Computed values

We ran r²SCAN on rhombohedral Al4C3 and found that its minimum Al–C interatomic distance is 1.91 angstrom.